orthorhombic Cs2AuAs (Cmcm) was studied in N12-SX, where its calculated energy band gap equals 1.39 eV.
Within PET-MAD-S 1.6 (machine-learned potential), MnP-type PdGe is found to have a formation enthalpy of -0.42 eV per atom.